Simulation summary

SrAgTeBr (space group P4/nmm, tetragonal) | PBEsol+D3(BJ) | frequency of the lowest Γ-point optical mode (negative values denote imaginary frequencies) 25.49 cm⁻¹
Ga4P3As (space group R3m) | LDA | cell volume per atom 20.2 Å3/atom
In2Al2NAs3 (space group Pmm2), on the lattice of In2Al2NP3 | r²SCAN | average nearest-neighbor distance 2.197 Å | mean As-site bond distance (CN = 4) 2.467 Å
MnFe8Ru3Pd4 (space group P4mm, tetragonal) | MACE-MPA-0 (machine-learned potential) | frequency of the lowest Γ-point optical mode (negative values denote imaginary frequencies) 37.21 cm⁻¹
Ca2Rh3Pt (space group R-3m, rhombohedral), at a pressure of 2.5 GPa | TASK | average DOS within approximately ±0.2 eV of the Fermi level 0.672 states/eV per atom
MnNi2Al3 (space group P4/mmm, tetragonal) | PBEsol | cell volume per atom 12.0 Å3/atom
Ti2H3Br3 (space group Amm2, orthorhombic) | HSE06+D3(BJ) | calculated E_gap 0.00 eV
Cu6Ga2BiSb (space group P-6m2, hexagonal) | PET-OMAD-S (machine-learned potential) | cell volume per atom 16.5 Å3/atom
Ba2RuNbO6 (space group P4/mmm, tetragonal), 67% unlike-species pairs, P4/mmm ordering | r²SCAN | density ρ 7.005 g/cm3 | average nearest-neighbor distance 2.172 Å
CSi4 (space group I41/amd, tetragonal) | r²SCAN | density ρ 2.620 g/cm3 | average nearest-neighbor distance 2.123 Å | lattice constant a 3.521 Å | cell parameter along the c axis 25.42 Å | mean C-site bond distance (CN = 4) 2.026 Å
Ru3CuAl4 (space group P2/m, monoclinic) | PBEsol | cell volume per atom 13.4 Å3/atom
InAl4N2As3 (space group I-4m2) | PBEsol | average DOS within approximately ±0.2 eV of the Fermi level 0.130 states/eV per atom | modulus of rigidity (Hill average) 33.96 GPa | modulus of elasticity (Hill average) 91.07 GPa | elastic constant C11 140.8 GPa | elastic constant C12 84.90 GPa | elastic constant C13 80.72 GPa
Pd5SnP (space group P4/mmm, tetragonal) | PBEsol+DMFT | long-time d-shell moment in the paramagnet (maximum over sites) 0.018 μ_B | maximum equal-time d-shell moment 0.738 μ_B | ratio of the quasiparticle effective mass to the band mass 1.032
KTlI2 (space group R-3m), at 2 GPa | LDA | calculated E_gap 2.68 eV
Nb2Sn3SSe9 (space group P3m1), +1.5% biaxial strain in the (0001) plane | rev-vdW-DF2 | average DOS within approximately ±0.4 eV of the Fermi level 0.338 states/eV per atom | strain energy per atom 4.337 meV per atom | average of the two in-plane principal stresses (tension taken as positive) 1.897 GPa
ZrCu4Cd (space group F-43m, cubic) | LDA | cell volume per atom 13.5 Å3/atom